* orthorhombic In₂AlBN₄ (space group Amm2, #38): r2SCAN median energy of the optical transitions 6.367 eV
* monoclinic Ba₂Y₂O₅ (space group P2₁/c, #14): PBEsol (remark: doubtful: the cell's symmetry or starting geometry may have kept it from a lower structure) median energy of the optical transitions 7.738 eV
* monoclinic MgAg₂GeSe₄ (space group C2, #5): PBEsol median energy of the optical transitions 3.659 eV
* orthorhombic Li₂HgSiSe₄ (space group Pmn2₁, #31): PBEsol median energy of the optical transitions 4.967 eV
* orthorhombic ZnGeP₂ (space group Fdd2, #43): HSE06 median energy of the optical transitions 5.237 eV
* orthorhombic ordered TiCl₁.₅Br₁.₅ (space group Amm2, #38), +1.5% (010) biaxial strain: r2SCAN+D3(BJ) median energy of the optical transitions 4.000 eV, energy relative to the unstrained cell 1.622 meV/atom, mean in-plane stress, positive in tension 0.850 GPa
* monoclinic LaAlSe₂ (space group Cm, #8), at 1.5 gigapascals: SCAN+rVV10 median energy of the optical transitions 3.199 eV
* orthorhombic Cd₂La₃YO₈ (space group Amm2, #38): PBEsol median energy of the optical transitions 6.979 eV
* SnGaF5 (space group C2/c): PBEsol median energy of the optical transitions 7.484 eV
* orthorhombic Sr₄TaSbN₂O₆ (space group Amm2, #38): PBEsol median energy of the optical transitions 7.547 eV
* InSnO3 (space group P-31m), -2.4% biaxial strain in the (0001) plane: PBEsol median energy of the optical transitions 5.775 eV, energy relative to the unstrained cell 11.12 meV/atom, mean in-plane stress, positive in tension -4.299 GPa
* orthorhombic CoPS (space group Pmn2₁, #31): mBEEF median energy of the optical transitions 3.781 eV
* orthorhombic Ca₃MgS₄ (space group Cmmm, #65): PBEsol median energy of the optical transitions 6.175 eV
* monoclinic LuGaCl₆ (space group C2, #5): r2SCAN+D3(BJ) median energy of the optical transitions 9.508 eV
* monoclinic BaGeAs₂O₈ (space group C2/m, #12), -0.8% (001) biaxial strain: r2SCAN median energy of the optical transitions 10.85 eV, energy relative to the unstrained cell 1.361 meV/atom, mean in-plane stress, positive in tension -1.606 GPa
* antifluorite Mg₂Ge (space group Fm3̄m, #225), ε = +2% along [001], all other strain components zero: PBEsol median energy of the optical transitions 2.657 eV, energy relative to the unstrained cell 2.838 meV/atom, uniaxial stress, positive in tension 2.175 GPa
* RbNaPo (space group P4/nmm): r2SCAN median energy of the optical transitions 4.767 eV
* orthorhombic Ca₃ZnO₄ (space group Amm2, #38): PBEsol median energy of the optical transitions 7.565 eV
* orthorhombic ZnSiN₂ (space group Pna2₁, #33): v2-sregTM median energy of the optical transitions 8.798 eV
* tetragonal ZnSeO₄ (space group I4₁/a, #88), uniaxially strained by -0.75% along [100]: rev-vdW-DF2 median energy of the optical transitions 8.320 eV
* hexagonal CuCN (space group P6mm, #183), in the unit cell of AuCN: DD-RSH-CAM median energy of the optical transitions 9.681 eV
* cubic PbZrSe₃ (space group Pm3̄m, #221): TPSS median energy of the optical transitions 1.919 eV
* SeO2 (space group P42/mbc): rev-vdW-DF2 median energy of the optical transitions 6.199 eV
* MgGa2HfO6 (space group R3): r2SCAN median energy of the optical transitions 10.33 eV